Computed values

Within optB88-vdW//rev-vdW-DF2, CpH* on CoSi$_{2}$(110) (Co/Si termination) (remark: the same calculation in rev-vdW-DF2 missed its lab check on binding energies) is found to have a ΔG of adsorption at 200 °C and a pressure of 10 Pa, harmonic adsorbate model of -0.08 eV, a ΔG of adsorption at 300 °C and a pressure of 10 Pa, harmonic adsorbate model of 0.21 eV and a ΔG of adsorption at 400 °C and a pressure of 10 Pa, harmonic adsorbate model of 0.50 eV. WO$_{2}$Cl on W(110) was studied in RPBE//rev-vdW-DF2 (remark: the same calculation in rev-vdW-DF2 missed its lab check on binding energies), where its ΔG of adsorption at 200 °C and a pressure of 10 Pa, harmonic adsorbate model equals -2.46 eV, its ΔG of adsorption at 300 °C and a pressure of 10 Pa, harmonic adsorbate model equals -2.16 eV and its ΔG of adsorption at 400 °C and a pressure of 10 Pa, harmonic adsorbate model equals -1.87 eV. Within rev-vdW-DF2, AlI surface species on an Al$_{3}$Ta(110) slab with aluminum termination (remark: this method missed its lab check on binding energies; the surface itself rearranges; some starts fell apart, so it may be short-lived) is found to have a ΔG of adsorption at 200 °C and a pressure of 10 Pa, harmonic adsorbate model of -0.45 eV, a ΔG of adsorption at 300 °C and a pressure of 10 Pa, harmonic adsorbate model of -0.20 eV and a ΔG of adsorption at 400 °C and a pressure of 10 Pa, harmonic adsorbate model of 0.05 eV. BHF2 adsorbed on Ru(0001) was studied in r2SCAN+rVV10//rev-vdW-DF2 (remark: the same calculation in rev-vdW-DF2 missed its lab check on binding energies), where its ΔG of adsorption at 200 °C and a pressure of 10 Pa, harmonic adsorbate model equals -0.17 eV, its ΔG of adsorption at 300 °C and a pressure of 10 Pa, harmonic adsorbate model equals 0.06 eV and its ΔG of adsorption at 400 °C and a pressure of 10 Pa, harmonic adsorbate model equals 0.29 eV.